DFT results

At the r2SCAN+rVV10 level, a free-standing (112) slab of tetragonal (P42/nmc) ZrO2 with 6 cation layers (clean slab with symmetry constraints, indexed to a 3.6 × 3.6 × 5.2 Å bulk cell) (remark: not checked against measurements; keeps its phase only while its symmetry is held) shows an effective coordination number (ECoN) of cation layer 1, counted from the surface (average of the two surfaces) of 5.0, an effective coordination number (ECoN) of cation layer 2, counted from the surface (average of the two surfaces) of 7.0 and an effective coordination number (ECoN) of cation layer 3, counted from the surface (average of the two surfaces) of 7.0. At the r2SCAN+rVV10 level, a substrate-free HfO2 film 6 cation layers thick, cut parallel to the (100) plane of the non-polar Pbcn crystal (planes indexed in a 4.9 × 5.7 × 5.2 Å lattice, strained by -3% along both in-plane axes, bare surfaces) (remark: not checked against measurements; the film left that phase as it relaxed, and what it became depends on the search) shows an effective coordination number (ECoN) of cation layer 1, counted from the surface (average of the two surfaces) of 5.0, an effective coordination number (ECoN) of cation layer 2, counted from the surface (average of the two surfaces) of 6.4 and an effective coordination number (ECoN) of cation layer 3, counted from the surface (average of the two surfaces) of 6.5. At the r2SCAN+rVV10 level, a free-standing slab model of the anatase (I41/amd) TiO2 (101) surface containing 4 cation layers (double-sided adsorption, 5 H2O per side per (2×1) cell of 39 Å²) (remark: not checked against measurements) shows an effective coordination number (ECoN) of cation layer 1, counted from the surface (average of the two surfaces) of 5.7 and an effective coordination number (ECoN) of cation layer 2, counted from the surface (average of the two surfaces) of 6.0. According to r2SCAN+rVV10, a free-standing (101) slab of tetragonal (P42/nmc) Hf0.5Zr0.5O2 with 5 cation layers (Miller indices referred to a 3.6 × 3.6 × 5.2 Å cell, alternating Hf and Zr planes, 4 O adsorbed as peroxide per 45 Å² cell on each surface) (remark: not checked against measurements; it may have no barrier to the lower form; only metastable) has a CN_eff (cation layer 1 from the higher-E_vac side) of 7.2, a CN_eff (cation layer 2 from the higher-E_vac side) of 6.4, a CN_eff (cation layer 3 from the higher-E_vac side) of 6.4, a CN_eff (cation layer 4 from the higher-E_vac side) of 6.2 and a CN_eff (cation layer 5 from the higher-E_vac side) of 7.5. At the r2SCAN+rVV10 level, an isolated ZnO(100) slab of 6 cation planes built from the B1 (Fm-3m) phase (without adsorbed species) (remark: not checked against measurements) shows an effective coordination number (ECoN) of cation layer 1, counted from the surface (average of the two surfaces) of 5.0, an effective coordination number (ECoN) of cation layer 2, counted from the surface (average of the two surfaces) of 6.0 and an effective coordination number (ECoN) of cation layer 3, counted from the surface (average of the two surfaces) of 6.0.